Calculated properties

Formula  Symmetry  Case  Method  Remark  Result
an isolated pair of neutral K and Ru atoms  -  lowest electronic state found  scalar-relativistic r2SCAN  -  HOMO level at 0.25 Å separation -5.67 eV; HOMO level at 0.3 Å separation -4.55 eV; HOMO level at 0.35 Å separation -5.45 eV; HOMO level at 0.4 Å separation -6.16 eV; HOMO level at 0.45 Å separation -5.22 eV; HOMO level at 0.5 Å separation -4.45 eV
gas-phase oxidative addition of H2 to IrCl3 to form IrH2Cl3  -  -  ωB97M-V//ωB97X-D3(BJ)  this method missed its lab check on transition metals' reaction enthalpies; a species has a lower, rearranged form; strong spin-orbit coupling is left out  heat of reaction ΔH at 298 K -51.6 kJ mol⁻¹; reaction Gibbs free energy (T = 100 °C, p = 1 bar) -7.9 kJ mol⁻¹; reaction Gibbs free energy (T = 200 °C, p = 1 bar) 4.1 kJ mol⁻¹; reaction Gibbs free energy (T = 300 °C, p = 1 bar) 16.1 kJ mol⁻¹; reaction Gibbs free energy (T = 400 °C, p = 1 bar) 28.2 kJ mol⁻¹
HCl* + O* → OH* + Cl* on Rh(111)  -  -  rev-vdW-DF2  this method missed its lab check; no saddle, as the path falls straight to the products; the top lies below the separated reactants or products  forward barrier on the proposed reaction coordinate, measured from the reactants adsorbed apart from each other -0.05 eV
reaction TaCl5(OH2)(g) → TaCl4(OH2)(g) + Cl(g)  -  -  ωB97M-V//ωB97X-D3(BJ)  not checked against measurements  bond strength (BDE, 0 K) 3.55 eV
gas-phase reaction MoCl(OiPr)4 → Mo(OiPr)4 + Cl  -  -  r2SCAN-D4//PBE0-D3(BJ)  a ground state's spin is unsure  DH_298 (bond dissociation enthalpy) 357.7 kJ mol⁻¹
CH3CHC adsorbed at the (011) face of PtSi with Si termination (axis convention b < a < c)  -  -  optB88-vdW//rev-vdW-DF2  the same calculation in rev-vdW-DF2 missed its lab check; the surface itself rearranges  E_form using CH4 gas and H2 gas as references 3.34 eV
the gas-phase dissociation Os(OH)2⁺ → Os(OH) + OH⁺  -  -  ωB97M-V//ωB97X-D3(BJ)  not checked against measurements; a ground state's spin is unsure  E_diss at 0 K 9.21 eV
adsorbate-free Mo (110) facet  -  surface Mo atom (bonded to 10 Mo, and to Mg of the adsorbate; 0.1 Å below the adsorbate-free surface's top heavy atom; one of 2 alike) beside intact adsorbed MgCp2, adsorbed at an areal density of 0.89/nm²  RPBE ΔSCF on r2SCAN+rVV10 geometries  its lab check passed, but had no case like this; partly dissociated, with a bond stretched by over 18%  Mo 3d5/2 core-level binding energy (CLBE, Fermi-level reference, aligned to one measured peak) 227.46 eV; Mo 3d5/2 binding energy shift relative to the substrate peak -0.43 eV
p-OSG (SiCOH) with 2 CH3 per 3 Si (cell composition Si27C18O45H54)  -  reaction Si-CH3 + H2 → Si-H + CH4 of one molecule with one Si-CH3 bond, lowest of all such bonds tested  r2SCAN on r2SCAN+rVV10 geometries  barely checked against measurements; the glass is a bond-switching model; probably about 0.2 eV too low, to judge by coupled cluster on molecules  energy of the transition state with respect to the separated reactants (free molecule and glass) 2.96 eV
HfO2 in the polar orthorhombic Pca2_1 structure with Ce replacing 6.25% of the cations, the dopants filling adjacent (001) cation planes of the polar phase in turn  -  no external stress, supercell composition Hf30Ce2O64  r²SCAN  not checked against measurements  mean electronic dielectric constant 4.85
wurtzite AlN alloyed with Sr and Zr at 25% and 25% of the cation sites, respectively  -  stress-free, Al24Sr12Zr12N48 SQS supercell, one configuration, monodomain  r²SCAN  not checked against measurements  elastic constant C11 203 GPa; elastic constant C12 112 GPa; elastic constant C13 95 GPa; elastic constant C33 140 GPa; elastic constant C44 63 GPa
intermediate of the gas-phase reaction SiCl(CH3)3 + Si(NH2)(OSiH3)3 → Si(CH3)3(NH2) + SiCl(OSiH3)3  -  singlet, whose only reacting bonds are the old Si-N and the new Si-N; second reactant: a molecular model of an amino group on oxide; surface modeled: silicon oxynitride  PBE0-D3(BJ)//ωB97X-D3(BJ)  not checked against measurements  H(298 K) − ΣH(free reactants, 298 K) 10.0 kJ mol⁻¹
tungsten silicide  I4/mmm  C11b structure, [001] tension at a constant hydrostatic pressure of 8 GPa, other stress components relaxed, stress and strain relative to the hydrostatic state  r²SCAN  not checked against measurements; in r2SCAN an instability sets in before the peak  tensile σ_ideal (first true-stress peak) 45.9 GPa; critical engineering strain ε_c at peak tensile stress 17.5 %
InGaZnO4 (amorphous)  -  O atom (bonded to 1 In, 1 Ga and 2 Zn at 1.89 to 2.34 Å), pristine, quenched model 2  r²SCAN  such values missed their lab check; a learned potential made the glass  NQCC C_Q for ¹⁷O 3.68 MHz; asymmetry parameter of the nuclear quadrupole interaction 0.22
GeAsSe  Pnna  F incorporated on the Se sublattice  r2SCAN+rVV10  -  number of unpaired electrons (q = +1) 0.0; number of unpaired electrons (q = 0) 1; number of unpaired electrons (q = -1) 0.0; F local moment for q = 0 (PAW sphere) 0.05 μB
bare (0001) face of cobalt  -  reaction hexyne → C6H9* + H* (by C-H scission; hexyne = 3-hexyne), 0.84 nm² periodic slab, gas held at 10 Pa  transition-state theory on optB88-vdW//r2SCAN+rVV10  r2SCAN+rVV10 missed its lab check on sticking probabilities  Arrhenius activation energy for reaction from the adsorbed state (250 °C) 0.49 eV; log10[k(250 °C)/s⁻¹] for the adsorbed precursor state reacting 8.7; log10(k_−1/s⁻¹) for the reverse step at 250 °C 9.1; log10 of the reaction probability per impingement at T = 250 °C 0.0